First-principles data

## TaOsSb (F-43m, #216)
PBEsol results
hole mass (harmonic mean over directions): 0.540 m_e
shear modulus (Hill average): 79.70 GPa
Young's modulus (Hill average): 211.8 GPa
elastic constant C11: 306.5 GPa
elastic constant C12: 155.5 GPa

## ordered Hf0.6Zr0.4SSe (Cm, #8)
r²SCAN+D3(BJ) results
hole mass (harmonic mean over directions): 0.308 m_e

## ordered CdS0.4Se0.2Te0.4 (Cm, #8)
PBEsol results
remark: doubtful
hole mass (harmonic mean over directions): 0.148 m_e

## Ga2Al3BSb5As (Cm, #8)
r2SCAN results
hole mass (harmonic mean over directions): 0.141 m_e
energy of mixing from Ga2Al3BAs6 and Ga2Al3BSb6 in the Cm structure: 14.48 meV/atom

## RbCaBrI2 (P2_1/m, #11)
LDA results
hole mass (harmonic mean over directions): 1.716 m_e

## Fr2MgSeS (Ima2)
MS-PBEl results
hole mass (harmonic mean over directions): 1.550 m_e
energy of mixing from Fr2MgS2 and Fr2MgSe2 in the Ibam structure: 2.888 meV/atom

## Cd4HgS2Se3 (Cm)
PBEsol results
hole mass (harmonic mean over directions): 0.113 m_e

## BaPb2Nb2O8 (R3m, #160)
TM results
hole mass (harmonic mean over directions): 1.104 m_e